RhCl(CO)2 on CO-precovered Rh(111) (7.9 CO/nm²) (A = 1.01 nm²) was studied in optB88-vdW//rev-vdW-DF2 (remark: the same calculation in rev-vdW-DF2 missed its lab check on clean surfaces; an adsorbed state may be short-lived), where its chemisorption or physisorption energy (negative if bound) equals -2.35 eV and its change in E_ads with respect to the pristine surface (positive = less strongly bound) equals 1.19 eV.
Within rev-vdW-DF2//r²SCAN+rVV10, hexafluoroacetylacetone (enol) adsorbed on 4H-SiC(0001), with one OH on each top Si atom (associative (non-dissociative) adsorption at 1.02 nm⁻²) (remark: not checked against measurements; an idealized termination) is found to have an E_slab+ads − E_slab − E_ads,free of -0.53 eV.
GaBr3-adsorbed hydroxylated α-Al2O3 (0001) surface, 15.3 bridging OH groups/nm² (associative (non-dissociative) adsorption at 0.73 nm⁻²) was studied in ωB97M-V//r²SCAN+rVV10 (remark: not checked against measurements; counts from the monomer, though the vapour can be largely dimers), where its E_slab+ads − E_slab − E_ads,free equals -2.01 eV.
Within ωB97M-V//r²SCAN+rVV10, SiH4 adsorbed on fluorinated anatase TiO2(001), with 4.7 terminal F per nm² (associative (non-dissociative) adsorption at 0.78 nm⁻²) (remark: not checked against measurements; the real surface's reconstruction is left out) is found to have an E_slab+ads − E_slab − E_ads,free of -0.27 eV.
WCl5 adsorbed on clean Ge(100)-(2×2), primitive cell, buckled dimers (associative (non-dissociative) adsorption at 0.78 nm⁻²) was studied in HSE06-D3//r²SCAN+rVV10 (remark: the same calculation in r2SCAN+rVV10 missed its lab check; the gap nearly closes, so it's sensitive to the cell and method), where its E_slab+ads − E_slab − E_ads,free equals -2.44 eV.
Within RPBE-D3//r²SCAN+rVV10, aniline adsorbed on α-quartz SiO2(0001) with 9.7 geminal silanols per nm² (coverage 0.70 per nm², intact) (remark: the same calculation in r2SCAN+rVV10 missed its lab check) is found to have an E_slab+ads − E_slab − E_ads,free of -0.58 eV.
Within ωB97M-V//r²SCAN+rVV10, NH2 adsorbed on CH3-terminated Si(111), with one CH3 on each top Si atom (associative (non-dissociative) adsorption at 0.87 nm⁻²) (remark: not checked against measurements; at best metastable, as a reacted form is lower in r2SCAN+rVV10; a bond of the surface opens) is found to have an E_slab+ads − E_slab − E_ads,free of -0.32 eV.
GaMe3 adsorbed on bare TiN(111), ending in Ti (associative (non-dissociative) adsorption at 1.08 nm⁻²) was studied in vdW-DF2 (remark: the same calculation in r2SCAN+rVV10 missed its lab check; at best metastable, as a reacted form is lower in r2SCAN+rVV10), where its E_slab+ads − E_slab − E_ads,free equals -1.33 eV.
Within RPBE-D3//r²SCAN+rVV10, adsorbed OH on a fluorinated monoclinic HfO2 (-111) surface carrying 18.3 F atoms per nm² (associative (non-dissociative) adsorption at 0.76 nm⁻²) (remark: not checked against measurements; the surface is metastable, as it has a lower form; a bond of the surface opens) is found to have an E_slab+ads − E_slab − E_ads,free of -1.17 eV.
Al(CH3)2F adsorbed on the Al/Co-terminated CoAl(110) surface was studied in rev-vdW-DF2 (remark: this method missed its lab check; some starts fell apart, so it may be short-lived), where its chemisorption or physisorption energy (negative if bound) equals -1.25 eV and its formation energy referenced to solid Al and gas-phase CH4, HF and H2 equals -1.35 eV.
I2 adsorbed on the (111) facet of NiSi2 with Si as the terminating layer was studied in rev-vdW-DF2 (remark: this method missed its lab check), where its chemisorption or physisorption energy (negative if bound) equals -0.95 eV and its formation energy (reference species: HI(g), H2(g)) equals -0.94 eV.
BCl3 adsorbate on NH2/NH-terminated β-Si3N4(0001) (6.0 NH2 nm⁻², 6.0 NH nm⁻²) (associative (non-dissociative) adsorption at 0.67 nm⁻²) was studied in RPBE-D3//r²SCAN+rVV10 (remark: not checked against measurements), where its E_slab+ads − E_slab − E_ads,free equals -1.55 eV.